Simulation summary

We ran rev-vdW-DF2 on an ordered monolayer of the thiol C11H25NS (R-SH → RS* + H*, R = 11-aminoundecyl, H* on a surface anion) on bare monoclinic WO3(001) substrate (3.69 molecules per nm², 2 per cell) (remark: this kind of calculation missed its lab check; protons moved, so the layer isn't quite the equation's product) and found that its monolayer thickness d between the uppermost atoms of the uncoated substrate and of the molecules, neglecting H is 10.5 Å.
When an ordered monolayer of the phosphonic acid C18H39O3P (R-PO(OH)2 → RPO3H* + ½ H2, R = octadecyl) on bare Pt(111) (5 molecules per nm², 1 per cell) is calculated with rev-vdW-DF2 (remark: this kind of calculation missed its lab check; includes a rearrangement of the surface), the monolayer thickness d between the uppermost atoms of the uncoated substrate and of the molecules, neglecting H is 22.6 Å.
When an ordered monolayer of the phosphonic acid C10H6F17O3P (R-PO(OH)2 → RPO3H* + H*, R = 1H,1H,2H,2H-perfluorodecyl, H* on a surface anion) on bare GaN(10-10) (3.04 molecules per nm², 1 per cell) is calculated with rev-vdW-DF2 (remark: this kind of calculation missed its lab check; protons moved, so the layer isn't quite the equation's product), the monolayer thickness d between the uppermost atoms of the uncoated substrate and of the molecules, neglecting H is 13.9 Å.
When an ordered monolayer of the phosphonic acid C8H19O3P (R-PO(OH)2 → RPO3H* + ½ H2, R = octyl) on bare θ-TaN(0001), ending in Ta (3.36 molecules per nm², 1 per cell) is calculated with rev-vdW-DF2 (remark: this kind of calculation missed its lab check; a packing that reacted further is lower, so the layer may not last), the monolayer thickness d between the uppermost atoms of the uncoated substrate and of the molecules, neglecting H is 9.4 Å.
When an ordered monolayer of the amine C12H27N (R-NH2 → RNH2*, R = dodecyl) on bare (10-10)-oriented AlN surface (3.24 molecules per nm², 1 per cell) is calculated with rev-vdW-DF2 (remark: this kind of calculation missed its lab check; protons moved, so the layer isn't quite the equation's product), the monolayer thickness d between the uppermost atoms of the uncoated substrate and of the molecules, neglecting H is 10.6 Å.
We ran rev-vdW-DF2 on an ordered monolayer of the carboxylic acid C11H5F17O2 (R-COOH → RCOO* + ½ H2, R = 1H,1H,2H,2H-perfluorodecyl) on bare Ag(111) (2.78 molecules per nm², 1 per cell) (remark: this kind of calculation missed its lab check) and found that its monolayer thickness d between the uppermost atoms of the uncoated substrate and of the molecules, neglecting H is 12.7 Å.
We ran rev-vdW-DF2 on an ordered monolayer of the alcohol C10H5F17O (R-OH → RO* + H*, R = 1H,1H,2H,2H-perfluorodecyl, H* on a surface anion) on bare tetragonal SrTiO3(001), TiO2-ended (3.3 molecules per nm², 1 per cell) (remark: this kind of calculation missed its lab check) and found that its monolayer thickness d between the uppermost atoms of the uncoated substrate and of the molecules, neglecting H is 12.6 Å.
When an ordered monolayer of the silanetriol C6H3F5O3Si (O-H* + R-Si(OH)3 → O-Si(OH)2R* + H2O, R = pentafluorophenyl) on 4H-SiC(0001), with one OH on each top Si atom (3.49 molecules per nm², 2 per cell) is calculated with rev-vdW-DF2 (remark: this kind of calculation missed its lab check; on the hexagonally stacked one of this polytype's two terraces; the silanes aren't cross-linked), the monolayer thickness d between the uppermost atoms of the uncoated substrate and of the molecules, neglecting H is 6.5 Å.